Computed values

Q: What does DFT-LDA give for wurtzite AlN alloyed with In at 41.7% of the cation sites (zero pressure, one Al$_{28}$In$_{20}$N$_{48}$ SQS, single-domain state) (remark: not checked against measurements)?
A: The elastic constant C11 is 307 GPa, the elastic constant C12 is 129 GPa, the elastic constant C13 is 107 GPa, the elastic constant C33 is 320 GPa and the elastic constant C44 is 79 GPa.

Task: estimate the DFT-LDA result for Y-doped polar orthorhombic HfO$_{2}$ (Pca2₁) with Y on 6.25% of cation sites and charge-compensating vacancies on 1.56% of O sites (single-domain (001) epitaxial film at +2% in-plane biaxial strain, single Hf$_{30}$Y$_{2}$O$_{63}$ SQS, 1 ∥ long axis, 3 ∥ polarization defined relative to the fluorite phase) (remark: not checked against measurements).
Answer: piezoelectric constant e33 -1.92 C/m², piezoelectric constant e31 -2.02 C/m², piezoelectric constant e32 -1.51 C/m², piezoelectric constant e15 -0.39 C/m² and piezoelectric constant e24 0.52 C/m²

Q: What does HSE06//r2SCAN+rVV10 give for the reaction HBr(g) → HBr(surface, split or whole) on HBr-treated amorphous HfO$_{2}$ (bare before treatment, 5.0 HBr/nm² adsorbed) (1.20 nm² supercell) (remark: not checked against measurements; a rebuilt layer, which a real surface needn't reach; one patch of a glass that a learned potential made)?
A: The mean reaction energy (from zero up to this coverage) is -1.34 eV and the mean reaction energy (from 2.5 per nm² up to this coverage) is -0.86 eV.

Task: estimate the B2GP-PLYP-D3(BJ)//ωB97X-D3(BJ) result for the IrO$_{2}$Br + Br⁺ + 2e⁻ channel in the electron ionization of gas-phase IrO$_{2}$Br$_{2}$ (remark: not checked against measurements; spin-contaminated).
Answer: thermochemical threshold energy at 0 K 12.22 eV